Calculated properties

| formula | space group | method | shear modulus G [GPa] | Young modulus [GPa] |
|---|---|---|---|---|
| Ag2PbAl2Sn3S8 | P21/c | r²SCAN+rVV10 | 19 | 49 |